First-principles data

crystal  space group  method  remark  result
RhEu₂Si₃  Pmm2  DFT-r2SCAN  -  E_form -0.75 eV/atom
Au2SnBr2F4  Fmmm  DFT-HSE06  -  computed Eg (direct) 0.30 eV
Os₂Sm₃Li₁₁  P4/mmm  DFT-r2SCAN  -  V/N 21.9 A^3/atom
TbB₃O₆  Ibam  DFT-PBE  4f moments left out  net magnetization 0.00 μB per atom
Fe₂YB₂  I4/mmm  DFT-PBE  -  largest atom-resolved magnetic moment 0.71 Bohr magnetons; spontaneous magnetization 0.00 T; magnitude of the spin polarisation of the Fermi-level density of states 0.0 %; energy gain of the FM state over the most stable alternative spin configuration -6 meV per magnetic atom
LaHTe  P-6m2  DFT-PBE  -  computed Eg (direct) 2.06 eV
C₄H₆S₄  P-1  r2SCAN+D4  -  calculated density 1.65 g/cc; energy relative to competing phases 171 meV atom⁻¹
TlOCl  Pmmn  r2SCAN+rVV10  -  VB-edge O(p) orbital fraction 81 %
Ni₅Mg₁₀O₁₆  I4/mmm  r2SCAN+U  -  E_form -2.34 eV/atom
RbTcF4  C2/c  r2SCAN+rVV10  -  largest atom-resolved magnetic moment 1.19 Bohr magnetons; spontaneous magnetization 0.00 T; energy gain of the FM state over the most stable alternative spin configuration -16 meV per magnetic atom
Hf₂Y₂O₇  P1  DFT-r2SCAN  -  computed VBM–CBM gap 5.01 eV
NH₄P  P2₁/c  r2SCAN+D4  -  E_form -0.16 eV/atom
La₂N  R-3m  DFT-r2SCAN  -  largest atom-resolved magnetic moment 0.09 Bohr magnetons; spontaneous magnetization 0.11 T; magnitude of the spin polarisation of the Fermi-level density of states 28 %; energy gain of the FM state over the most stable alternative spin configuration 39.4 meV per magnetic atom
ordered Cs₀.₅Na₀.₅Te  P6₃/mmc  DFT-HSE06  -  computed VBM–CBM gap 1.08 eV
MgAl2CS2  P-3m1  DFT-PBE  -  calculated density 2.68 g/cc; energy relative to competing phases 272 meV atom⁻¹; atomization energy per atom 4.28 eV/atom
NiAsP  P2/m  DFT-r2SCAN  -  mismatch between the occupied Ni d states and those of Cu 0.23 eV